crystal	case	theory	remark	result
hydrolysis of the Si-Si bond in Si(SiH₃)(OH)₂-SiH₃ (a cluster model of silicon) in aqueous solution	1 extra explicit H2O, pure water with no added etchant, stepwise via adduct	ωB97M-V/SMD//B3LYP-D4	this method missed its lab check	complexation free energy at 25 °C (reactant complex minus separated reactants) 12.8 kJ mol⁻¹; Gibbs free energy of the first transition state (Si-O bond formation and 2 H transfers) relative to the separated reactants at 25 °C 111.6 kJ mol⁻¹; ΔG of the adduct intermediate with respect to the separate reactants at 25 °C 97.6 kJ mol⁻¹; G_rel(TS2) for Si-Si scission and H transfer (T = 25 °C, isolated reactants = 0) 111.5 kJ mol⁻¹; Gibbs free energy of the product complex relative to the separated reactants at 25 °C -97.5 kJ mol⁻¹
the aqueous oxidation of the Ge-Ge bond of GeH3-GeH3 (a cluster model of germanium) by H2O2 with F⁻	3 further explicit waters, etchant at 1 mol/L, its parts already together, one-step oxidation	ωB97M-V/SMD//B3LYP-D4	this method missed its lab check	complexation free energy at 25 °C (reactant complex minus separated reactants) 21.3 kJ mol⁻¹; transition-state Gibbs free energy relative to separated reactants, formation of 2 Ge-O bonds with Ge-Ge and O-O cleavage and H transfer at 25 °C 164.6 kJ mol⁻¹; Gibbs free energy of the product complex relative to the separated reactants at 25 °C -326.1 kJ mol⁻¹
reaction of H₃PO₄ with Ge(OGeH₃)₂(OH)–OGeH₃ (model compound for GeO₂) that cleaves the Ge–O linkage in aqueous solution	3 additional explicit water molecules, 1 M etchant, associative mechanism	LC-ωPBE-D3(BJ)/SMD//B3LYP-D4	this method missed its lab check	complexation free energy at 25 °C (reactant complex minus separated reactants) 1.6 kJ mol⁻¹; Gibbs free energy of the first transition state (Ge-O bond formation) relative to the separated reactants at 25 °C 29.6 kJ mol⁻¹; Gibbs free energy of the first intermediate (adduct) relative to the separated reactants at 25 °C 22.5 kJ mol⁻¹; ΔG(TS2, 2 H transfers) vs. separated reactants at 25 °C 38.3 kJ mol⁻¹; relative Gibbs energy of the adduct INT2 (25 °C, separated reactants as zero) 17.3 kJ mol⁻¹; G(TS3, Ge-O breaking) − ΣG(isolated reactants) at 25 °C 36.1 kJ mol⁻¹
aqueous cleavage of the Si-O bond of Si((CH2)3NH2)(OH)2-OSiH3 (a cluster model of a low-k film or a silane's monolayer) by water (helped by H3PO4)	3 additional explicit water molecules, 1 M etchant, associative mechanism	LC-ωPBE-D3(BJ)/SMD//B3LYP-D4	this method missed its lab check	complexation free energy at 25 °C (reactant complex minus separated reactants) -27.8 kJ mol⁻¹; ΔG of the adduct intermediate with respect to the separate reactants at 25 °C 33.7 kJ mol⁻¹; G_rel of transition state 2 (H transfer and Si–O bond rupture, 25 °C, zero at the isolated reactants) 36.7 kJ mol⁻¹; Gibbs free energy of the product complex relative to the separated reactants at 25 °C -19.3 kJ mol⁻¹
H₃PO₄-aided Si-O hydrolysis step in aqueous etching of Al silicate (cluster model SiF₃-OAl(OH)₂(H₂O))	3 additional explicit water molecules, 1 M etchant, associative mechanism	ωB97M-V/SMD//B3LYP-D4	this method missed its lab check; includes the metal's uptake of water; the metal may hold too few waters; forms with a further bridge, which can be much lower, were left out	complexation free energy at 25 °C (reactant complex minus separated reactants) -35.1 kJ mol⁻¹; G(TS1) − G(separated reactants) for Si–O bond formation with H transfer at 25 °C -8.9 kJ mol⁻¹; Gibbs free energy of the first intermediate (adduct) relative to the separated reactants at 25 °C -32.4 kJ mol⁻¹; Gibbs free energy of TS2 (Si–O bond formation with H transfer) relative to the separated reactants at 25 °C 10.2 kJ mol⁻¹; relative Gibbs energy of the adduct INT2 (25 °C, separated reactants as zero) -27.8 kJ mol⁻¹; Int3 adduct free energy vs. free reactants (25 °C) -24.3 kJ mol⁻¹
aqueous cleavage of the Si-H bond of SiH2(NH2)-H (a cluster model of hydrogen-rich nitride or polysilazane) by F⁻	3 additional explicit water molecules, 1 M etchant, associative mechanism	ωB97M-V/SMD//B3LYP-D4	this method missed its lab check	complexation free energy at 25 °C (reactant complex minus separated reactants) 30.0 kJ mol⁻¹; Gibbs free energy of the first transition state (Si-F bond formation) relative to the separated reactants at 25 °C 45.1 kJ mol⁻¹; Gibbs free energy of the first intermediate (adduct) relative to the separated reactants at 25 °C 36.1 kJ mol⁻¹; free energy of the hydrogen-transfer transition state TS2 with respect to the isolated reactants at 25 °C 50.1 kJ mol⁻¹; relative Gibbs energy of the adduct INT2 (25 °C, separated reactants as zero) 30.7 kJ mol⁻¹; free energy of the Si–O bond-forming transition state TS3 relative to the isolated reactants at 25 °C 64.5 kJ mol⁻¹
aqueous oxidation of the Si-Si bond of Si(NH2)3-SiH3 (a cluster model of silicon-rich nitride) by H2O2	3 more waters included explicitly, 1 mol dm⁻³ etchant, oxidation proceeds stepwise	ωB97M-V/C-PCM//B3LYP-D4	this method missed its lab check	complexation free energy at 25 °C (reactant complex minus separated reactants) 20.8 kJ mol⁻¹; Gibbs free energy of the first transition state (Si-O bond formation) relative to the separated reactants at 25 °C 52.6 kJ mol⁻¹; ΔG of the adduct intermediate with respect to the separate reactants at 25 °C -3.6 kJ mol⁻¹; ΔG(TS2) vs. separated reactants (Si–O forming, Si–Si and O–O breaking, 25 °C) 40.5 kJ mol⁻¹; Gibbs free energy of the product complex relative to the separated reactants at 25 °C -571.3 kJ mol⁻¹
neutral W–O bond hydrolysis in WO₂(OH)–OWO₂OH (WO₃ cluster model) in water	hydrolytic cleavage in neat water with 4 additional explicit waters	ωB97M-V/SMD//B3LYP-D4	this method missed its lab check; includes the metal's uptake of water; the metal may hold too few waters; forms with a further bridge, which can be much lower, were left out	complexation free energy at 25 °C (reactant complex minus separated reactants) -54.2 kJ mol⁻¹; Gibbs energy of activation Δ‡G from separated reactants (tungsten–oxygen bond cleavage, T = 25 °C) -11.2 kJ mol⁻¹; Gibbs free energy of the product complex relative to the separated reactants at 25 °C -29.2 kJ mol⁻¹